r²SCAN+U+rVV10 predicts that CaVO₂ [R3̄m] has a magnetic moment of 0.00 μB per atom.
r²SCAN+U predicts that Magnéli phase V₅O₉ has a magnetic moment of 0.50 μB per atom.
r2SCAN gives NiPtSi₂ [P2₁/m] a magnetic moment of 0.00 μB per atom.
HSE06 gives Sr₈Y₄CuW₃O₂₄ [P1̄] a magnetic moment of 0.00 μB per atom.
r²SCAN0 predicts that Sr₃Ga₂O₆ [I4/mmm] has a magnetic moment of 0.00 μB per atom.
r²SCAN+rVV10 gives SrCa2N2 [P-3m1] a magnetic moment of 0.00 μB per atom.
r²SCAN+U gives copper(II) chromate [Cmcm] a magnetic moment of 0.00 μB per atom.
r2SCAN predicts that Ba₃MoO₆ [P2₁/c] has a magnetic moment of 0.00 μB per atom.